## C24H15F6O8BiS8 (P-1)
r²SCAN+D3(BJ) results
hole effective mass m_h* harmonically averaged over directions: 1.685 m₀